Computed values

According to GGA-PBEsol, a substitutional Al impurity at the Ti site (Al(Ti)) in cubic Ti3Pt (Pm-3n) (1 in 24) has a density of states within about 0.4 eV of the Fermi level of 1.152 states/eV per atom.

According to PET-MAD-S 1.6+D3(BJ) (machine-learned potential), rhombohedral Cd3Zn2S2Te3 (R3m) has a shear modulus (Hill average) of 12.59 GPa, a Young's modulus (Hill average) of 34.81 GPa, an elastic constant C11 of 72.16 GPa, an elastic constant C12 of 36.03 GPa, an elastic constant C13 of 34.04 GPa and an elastic constant C33 of 91.97 GPa.